First-principles data

crystal & symmetry & system & theory & lattice constant a [Å] & lattice constant b [Å] & lattice constant c [Å] & mean distance from the doped site to its 4 nearest neighbours [Å] & change in volume per atom [%] \\
\hline
ordered Sn$_{0.3125}$Ge$_{0.25}$Si$_{0.4375}$ & Pm & Al dopant on a Ge site (AlGe) (site 2 of 4), 25% Al & DFT (r2SCAN) & 7.120 & 4.054 & 13.88 & 2.526 & -0.132 \\